DFT results

At the r2SCAN meta-GGA level, a Ga atom (bonded to 4 O; 3.33 Å from the defect) at an O vacancy (charge 0; the missing O was bonded to 2 Ga and 1 Zn; nearest metals Zn at 1.6 Å, Ga at 1.6 Å, Ga at 1.6 Å, Ga at 3.1 Å and Ga at 3.3 Å) in amorphous indium gallium zinc oxide with an atomic ratio of In:Ga:Zn = 1:2:1 (remark: such values missed their lab check; a learned potential made the glass) shows a quadrupole coupling C_Q of ⁷¹Ga of -7.8 MHz and a field-gradient asymmetry η of 0.24.
At the r2SCAN meta-GGA level, a Ga atom (bonded to 4 O at 1.80 to 1.87 Å) in a-InGaZnO₄ (cooling rate 3 K/ps) (defect-free, quenched sample 5) (remark: such values missed their lab check; a learned potential made the glass) shows a quadrupole coupling C_Q of ⁷¹Ga of 17.5 MHz and a field-gradient asymmetry η of 0.56.
According to r2SCAN meta-GGA, a Ga atom (bonded to 4 O; 3.44 Å from the defect) at an O vacancy holding one H (charge -1; as H on metal; the missing O was bonded to 1 In, 1 Ga and 1 Zn; nearest metals Zn at 1.8 Å, In at 2.3 Å, Ga at 2.8 Å, Zn at 3.2 Å and Ga at 3.5 Å) in amorphous indium gallium zinc oxide with an atomic ratio of In:Ga:Zn = 1:3:2 (remark: such values missed their lab check; a learned potential made the glass; metals trap two of the electrons, and in HSE06 such forms are almost never as stable as charge +1; includes a lasting rearrangement of the glass; the sign means little, as η is near 1) has a quadrupole coupling C_Q of ⁷¹Ga of 6.0 MHz and a field-gradient asymmetry η of 0.90.
At the r2SCAN meta-GGA level, a Ga atom (bonded to 5 O; 3.33 Å from the defect) at interstitial H (charge +1; as a hydroxyl; nearest metals Ga at 2.3 Å, Ga at 2.3 Å, Zn at 2.7 Å, In at 2.8 Å and Zn at 3.0 Å) in amorphous indium gallium zinc oxide with an atomic ratio of In:Ga:Zn = 2:1:2 (remark: such values missed their lab check; a learned potential made the glass) shows a quadrupole coupling C_Q of ⁷¹Ga of 14.4 MHz and a field-gradient asymmetry η of 0.48.
According to r2SCAN with semicore states, a Ga atom (bonded to 6 O at 1.90 to 2.24 Å) in amorphous Ga2O3 (defect-free, quenched sample 2) (remark: such values missed their lab check; a learned potential made the glass) has a quadrupole coupling C_Q of ⁷¹Ga of -14.7 MHz.
At the HSE06 on r2SCAN geometries level, a Ga atom (bonded to 4 O; 3.80 Å from the defect) at an O vacancy (charge +2; the missing O was bonded to 1 Ga and 3 Zn; nearest metals Zn at 2.0 Å, Zn at 2.5 Å, Zn at 2.7 Å, Ga at 2.8 Å and Ga at 3.1 Å) in amorphous indium gallium zinc oxide with an atomic ratio of In:Ga:Zn = 1:3:6 (remark: such values missed their lab check; a learned potential made the glass; includes a lasting rearrangement of the glass) shows a quadrupole coupling C_Q of ⁷¹Ga of -15.9 MHz.
According to HSE06 on r2SCAN geometries, a Ga atom (bonded to 4 O at 1.78 to 1.93 Å) in amorphous Ga-Zn-O with Ga:Zn = 5:1 (defect-free, quenched sample 1) (remark: such values missed their lab check; a learned potential made the glass) has a quadrupole coupling C_Q of ⁷¹Ga of 27.1 MHz.
According to LAK on r2SCAN geometries, a Ga atom (bonded to 4 O; 3.97 Å from the defect) at an O vacancy holding one H (charge +1; as H on metal; the missing O was bonded to 1 In and 2 Ga; nearest metals In at 1.9 Å, Ga at 2.4 Å, Ga at 2.7 Å, Zn at 3.2 Å and Zn at 3.3 Å) in amorphous indium gallium zinc oxide with an atomic ratio of In:Ga:Zn = 2:1:1 (remark: such values missed their lab check; a learned potential made the glass) has a quadrupole coupling C_Q of ⁷¹Ga of -17.6 MHz.